According to DD-RSH-CAM, Hf at the B position (Hf$_{\mathrm{B}}$) in Al$_{7}$BN$_{8}$ in Cm, monoclinic (an ordered alloy) has a distance from the Hf atom to its nearest neighbour, N (charge -3) of 2.04 Å and a displacement of the Hf atom from the lattice site (charge -3) of 0.19 Å.